Crystal & Space group & Functional & Distance between the nearest lead and oxygen atoms [Å] & Distance between the nearest mercury and oxygen atoms [Å] \\
\hline
PbHgO3 & R-3 & r2SCAN meta-GGA & 2.16 & 2.26 \\